Computed values

crystal  space group  system  method  remark  result
MoRh2W  I4/mmm, No. 139  -  r²SCAN  -  density of states within about 0.2 eV of the Fermi level 0.468 states/eV per atom; mean Fermi velocity 7.349 10⁵ m/s; Drude plasma energy (mean over directions) 7.170 eV; Drude plasma energy (in the basal plane) 7.311 eV; Drude plasma energy (along c) 6.877 eV; resistivity times mean free path, ρλ (mean over directions) 7.741 10⁻¹⁶ Ω m²
CoNbTa  Imma, No. 74  at the lattice parameters of NbTaV  HSE06  -  density of states within about 0.2 eV of the Fermi level 0.486 states/eV per atom; spin polarisation near the Fermi level 28.78 %; largest spin moment on one atom 1.981 μB
SrCu  R-3m  -  r²SCAN  -  density of states within about 0.2 eV of the Fermi level 0.544 states/eV per atom; Drude plasma energy (mean over directions) 3.963 eV; Drude plasma energy (in the basal plane) 3.940 eV; Drude plasma energy (along c) 4.008 eV; resistivity times mean free path, ρλ (mean over directions) 19.90 10⁻¹⁶ Ω m²; resistivity times mean free path, ρλ (in the basal plane) 20.24 10⁻¹⁶ Ω m²
In2RuZr6  P-62m, No. 189  -  r²SCAN  -  density of states within about 0.2 eV of the Fermi level 1.121 states/eV per atom
S3Se2TeZr3  Cm, No. 8  -  vdW-DF-cx  -  density of states within about 0.2 eV of the Fermi level 0.107 states/eV per atom
LaCoP  I41md  -  GGA-PBEsol  -  density of states within about 0.2 eV of the Fermi level 0.995 states/eV per atom
GeHf2Nb  P4/mmm, No. 123  -  HISS  -  density of states within about 0.2 eV of the Fermi level 0.482 states/eV per atom; mean Fermi velocity 4.573 10⁵ m/s
CdGa2Zr  P4/mmm, No. 123  at a pressure of 1.5 GPa  LDA  -  density of states within about 0.2 eV of the Fermi level 0.280 states/eV per atom; mean Fermi velocity 7.900 10⁵ m/s
InMg5Pd  P4/mmm, No. 123  -  GGA-PBEsol  -  density of states within about 0.2 eV of the Fermi level 0.337 states/eV per atom
CoNa2O2  R-3m, No. 166  -  PBEsol+SOC  -  density of states within about 0.2 eV of the Fermi level 0.917 states/eV per atom; largest spin moment on one atom 2.726 μB; largest orbital moment on one atom, in size 0.164 μB
Zr2TiTe6  R-3  -  mBEEF  -  density of states within about 0.2 eV of the Fermi level 0.330 states/eV per atom
Cu2V3  I4/mmm, No. 139  -  LAK  -  density of states within about 0.2 eV of the Fermi level 0.673 states/eV per atom
AgBaPdSr  Amm2, No. 38  +1% (001) biaxial strain  MS1  -  density of states within about 0.2 eV of the Fermi level 0.519 states/eV per atom; mean Fermi velocity 4.816 10⁵ m/s; energy relative to the unstrained cell 0.871 meV/atom; mean in-plane stress, positive in tension 0.475 GPa
PtTe2  P-3m1  +1.5% shear strain between [1-100] and [11-20]  LDA (VWN)  -  density of states within about 0.2 eV of the Fermi level 0.422 states/eV per atom; mean Fermi velocity 5.144 10⁵ m/s
BaRh2Zn3  P6/mmm, No. 191  -  r2SCAN+SOC  -  density of states within about 0.2 eV of the Fermi level 0.242 states/eV per atom
Ga5Sr  P6/mmm, No. 191  -  HSE06  -  density of states within about 0.2 eV of the Fermi level 0.404 states/eV per atom
PtPd2Cu  Cmmm  -  HSE06  -  density of states within about 0.2 eV of the Fermi level 0.676 states/eV per atom; mean Fermi velocity 5.155 10⁵ m/s; shear modulus (Hill average) 64.19 GPa; Young's modulus (Hill average) 173.2 GPa; Poisson's ratio (Hill average) 0.349; longitudinal speed of sound in a polycrystal 4.498 km/s
InAg6Al  P4/mmm  -  rev-vdW-DF2  -  density of states within about 0.2 eV of the Fermi level 0.293 states/eV per atom
CN3V4  Cmm2, No. 35  -  GGA-PBEsol  -  density of states within about 0.2 eV of the Fermi level 0.573 states/eV per atom; shear modulus (Hill average) 243.6 GPa; Young's modulus (Hill average) 591.8 GPa; Poisson's ratio (Hill average) 0.215; longitudinal speed of sound in a polycrystal 10.31 km/s; transverse speed of sound in a polycrystal 6.217 km/s
Ag2CuMo  I4/mmm, No. 139  -  r²SCAN  -  density of states within about 0.2 eV of the Fermi level 0.977 states/eV per atom; mean Fermi velocity 2.413 10⁵ m/s; shear modulus (Hill average) 46.55 GPa; Young's modulus (Hill average) 127.2 GPa; elastic constant C11 183.2 GPa; elastic constant C12 148.1 GPa
SrIrPdGa2  I-4m2  -  HSE06  -  density of states within about 0.2 eV of the Fermi level 0.379 states/eV per atom
HfSn2Te6  C2/m, No. 12  at the lattice parameters of Sn2TiTe6  optPBE-vdW  -  density of states within about 0.2 eV of the Fermi level 0.660 states/eV per atom
CrSnS2  R-3m  -  LDA  not the ground state  density of states within about 0.2 eV of the Fermi level 0.492 states/eV per atom; mean Fermi velocity 4.157 10⁵ m/s; spin polarisation near the Fermi level 71.15 %; largest spin moment on one atom 2.755 μB
AgAuCu  Imm2, No. 44  -  SOGGA  -  density of states within about 0.2 eV of the Fermi level 0.264 states/eV per atom; mean Fermi velocity 10.92 10⁵ m/s